DFT results

The (0001) surface of cadmium oxide CdO in P63/mmc (d_slab = 9.5 Å) was studied in HSE06, where its mean distance to the closest neighbouring atom equals 2.227 Å, its vertical distance between the film's topmost and bottommost nuclei equals 7.137 Å and its minimum interatomic distance equals 2.227 Å. Ruthenium-site iridium in Ca-La-Ru compound Ca2La2Ru in P2/m (1/6 substitution) was studied in r²SCAN, where its substitution energy E_sub equals -1.07 eV. Within r²SCAN, In2Al2PSb3 in P-4m2 is found to have a computed maximum bandgap in the neighbourhood of the Fermi energy of 0.805 eV and a computed energy of the lowest unoccupied state relative to the highest occupied state of 0.805 eV. Vanadium-site strontium in L12 VPt3 (1/8 substitution) was studied in r²SCAN, where its density of states N(E) averaged over approximately EF ± 0.4 eV equals 0.862 states/eV per atom, its spin polarization around the Fermi energy equals 52.07 % and its maximum atom-resolved spin moment equals 1.787 Bohr magnetons. Within PBEsol, the (110) surface of Fe-Ga-Al compound Fe5GaAl4 in P4/mmm (d_slab = 8.1 Å) is found to have a density of states N(E) averaged over approximately EF ± 0.2 eV of 0.928 states/eV per atom, a spin polarization around the Fermi energy of -57.31 % and a maximum atom-resolved spin moment of 2.042 Bohr magnetons. Neutral interstitial oxygen in barium lanthanum iron oxide Ba2LaFeO6 in Fm-3m (supercell of 30 atoms) was studied in vdW-DF-cx (remark: not the ground state), where its net magnetic moment of the simulation cell (spin only) equals 9 Bohr magnetons and its maximum atom-resolved spin moment equals 2.335 Bohr magnetons. Within HSE06, the (11-20) surface of barium palladium phosphide BaPdP in P63/mmc (d_slab = 4.2 Å) is found to have a work function of 2.76 eV. Platinum-site copper in Ca-Pt-Au compound Ca2PtAu in Amm2 (1/6 substitution) was studied in r²SCAN, where its cell length a equals 4.467 Å, its lattice parameter b equals 3.996 Å, its c lattice constant equals 10.77 Å, its average distance from the dopant site to its 9 nearest neighbors equals 3.025 Å and its atomic volume change ΔΩ/Ω0 equals 0.591 %.